DFT results

| formula | space group | method | result |
|---|---|---|---|
| Y2AgTe | Cmcm | r²SCAN+rVV10 | interband ε2 (3 eV) 6.3; interband ε2 (5 eV) 7.1 |
| Ag4Au5In | P4/mmm | r²SCAN | interband ε2 (0.5 eV) 69; interband ε2 (0.75 eV) 38; interband ε2 (1 eV) 24; interband ε2 (1.25 eV) 15; interband ε2 (1.5 eV) 13; interband ε2 (2 eV) 4.8 |
| ZrNi4Zn3 | Pmma | r²SCAN | interband ε2 (0.5 eV) 82; interband ε2 (0.75 eV) 64; interband ε2 (1 eV) 46; interband ε2 (1.25 eV) 31; interband ε2 (1.5 eV) 26; interband ε2 (2 eV) 20 |
| Nb6CrRh | I4/mmm | r²SCAN | interband ε2 (3 eV) 20; interband ε2 (5 eV) 17 |
| Mn3GeC | I4/mcm | r²SCAN | interband ε2 (3 eV) 14; interband ε2 (5 eV) 11 |
| Ba5Pd2Ag | I4/mcm | r²SCAN | interband ε2 (0.5 eV) 62; interband ε2 (0.75 eV) 38; interband ε2 (1 eV) 29; interband ε2 (1.25 eV) 19; interband ε2 (1.5 eV) 16; interband ε2 (2 eV) 10 |
| Rh2Pt2Zn | C2/m | r²SCAN | interband ε2 (3 eV) 15; interband ε2 (5 eV) 5.7 |
| IrCuGe4 | I4/mcm | r²SCAN | interband ε2 (0.5 eV) 23; interband ε2 (0.75 eV) 31; interband ε2 (1 eV) 35; interband ε2 (1.25 eV) 31; interband ε2 (1.5 eV) 32; interband ε2 (2 eV) 32 |
| BaLaZn2Si2 | P-3m1 | r²SCAN | interband ε2 (0.5 eV) 14; interband ε2 (0.75 eV) 5.1; interband ε2 (1 eV) 6.6; interband ε2 (1.25 eV) 16; interband ε2 (1.5 eV) 19; interband ε2 (2 eV) 16 |
| LuRe2 | P63/mmc | r²SCAN | interband ε2 (0.5 eV) 63; interband ε2 (0.75 eV) 57; interband ε2 (1 eV) 49; interband ε2 (1.25 eV) 44; interband ε2 (1.5 eV) 43; interband ε2 (2 eV) 31 |
| Yb2YSbO6 | P21/c | r²SCAN | interband ε2 (3 eV) 0.58; interband ε2 (5 eV) 0.96 |
| Ca2RhAl3 | R-3m | r²SCAN | interband ε2 (0.5 eV) 78; interband ε2 (0.75 eV) 52; interband ε2 (1 eV) 27; interband ε2 (1.25 eV) 30; interband ε2 (1.5 eV) 18; interband ε2 (2 eV) 14 |
| Ca3Au2Bi | P-3m1 | r²SCAN | interband ε2 (3 eV) 8.3; interband ε2 (5 eV) 4.2 |
| Sr3Pd2Cu4 | C2/m | r²SCAN | interband ε2 (0.5 eV) 10; interband ε2 (0.75 eV) 9.4; interband ε2 (1 eV) 13; interband ε2 (1.25 eV) 12; interband ε2 (1.5 eV) 9.5; interband ε2 (2 eV) 12 |
| Zr8Co2Pt | C2/m | r²SCAN | interband ε2 (0.5 eV) 64; interband ε2 (0.75 eV) 57; interband ε2 (1 eV) 46; interband ε2 (1.25 eV) 40; interband ε2 (1.5 eV) 34; interband ε2 (2 eV) 23 |
| Fe4Pt5Al | P4/mmm | r²SCAN | interband ε2 (3 eV) 16; interband ε2 (5 eV) 7.2 |
| MgPt3O8 | R-3m | r²SCAN+rVV10 | interband ε2 (0.5 eV) 19; interband ε2 (0.75 eV) 6.4; interband ε2 (1 eV) 4.2; interband ε2 (1.25 eV) 4.0; interband ε2 (1.5 eV) 2.7; interband ε2 (2 eV) 1.8 |
| MgPtIn4 | Cmcm | r²SCAN | interband ε2 (3 eV) 11; interband ε2 (5 eV) 4.3 |
| Y6Bi3SbTe2 | C2/m | r²SCAN+rVV10 | interband ε2 (3 eV) 11; interband ε2 (5 eV) 9.6 |
| NiZn5 | Amm2 | r²SCAN | interband ε2 (3 eV) 20; interband ε2 (5 eV) 5.2 |
| Y2MgIn9 | P4/mmm | r²SCAN | interband ε2 (3 eV) 9.5; interband ε2 (5 eV) 3.8 |
| ordered CaCu2As1.5P0.5 | P-4m2 | r²SCAN | interband ε2 (0.5 eV) 49; interband ε2 (0.75 eV) 23; interband ε2 (1 eV) 16; interband ε2 (1.25 eV) 7.4; interband ε2 (1.5 eV) 5.0; interband ε2 (2 eV) 4.3 |
| Sc5MgIr4 | P4/mmm | r²SCAN | interband ε2 (0.5 eV) 74; interband ε2 (0.75 eV) 59; interband ε2 (1 eV) 59; interband ε2 (1.25 eV) 36; interband ε2 (1.5 eV) 24; interband ε2 (2 eV) 13 |
| La4BiSe3 | Pmmm | r²SCAN+rVV10 | interband ε2 (0.5 eV) 25; interband ε2 (0.75 eV) 8.7; interband ε2 (1 eV) 3.9; interband ε2 (1.25 eV) 2.4; interband ε2 (1.5 eV) 2.7; interband ε2 (2 eV) 3.8 |